DFT results

crystal	system	method	remark	result
amorphous In-Zn mixed oxide with a molar In-to-Zn ratio of 2:1	O atom (neighbours In at 2.19 Å (which has 6 O), Zn at 2.21 Å (4 O), In at 2.24 Å (5 O), In at 2.27 Å (6 O), In at 2.41 Å (4 O); 2.98 Å from the defect) at an O vacancy (charge +1; the missing O was bonded to 3 In and 1 Zn; nearest metals In at 1.8 Å, In at 2.2 Å, Zn at 2.2 Å, In at 2.8 Å and In at 3.6 Å)	DFT-r2SCAN	a learned potential made the glass; it may ionize in a larger cell; this form is never the stable one in HSE06	s-projected atomic spin population (PAW sphere) 0.008 electrons; p-electron spin moment of the atom within its PAW sphere 0.056 electrons
near-interface oxygen vacancy in a-SiO₂/a-InGaZnO₄	5.9 Å into the amorphous SiO2 from interface 2, total charge 0, reaction: Si-Si + a free H atom → Si• + H-Si, or a bridge of H	DFT-r2SCAN	one path at one site in one model; the start is hardly a minimum; only H's modes are counted; not checked against measurements	ZPE correction to the forward barrier (H) 0.007 eV; zero-point energy correction to the forward activation energy, with deuterium 0.005 eV; ZPE correction to the reverse activation energy (H) -0.207 eV; zero-point vibrational energy correction to the reverse activation barrier, deuterium isotope -0.147 eV; ΔE_ZPE (reaction, H) 0.214 eV; reaction-energy shift from zero-point motion for ²H 0.152 eV